Simulation summary

Hf2S6Se4Sn3 in P3m1
functional: SCAN+rVV10
volume: 24 Å³ per atom

As2Ga7P2Sb3 in R3m
functional: MACE-MPA-0 (machine-learned potential)
volume: 25 Å³ per atom

As3PSi4Ta2V2 in I4mm
functional: GGA-PBEsol
energy of formation: -0.6 eV per atom

CoSiZr in Pnma, +2.4% biaxial strain in the (010) plane
functional: AM05
density of states within about 0.4 eV of the Fermi level: 0.744 states/eV per atom
energy relative to the unstrained cell: 14.62 meV/atom
mean in-plane stress, positive in tension: 6.471 GPa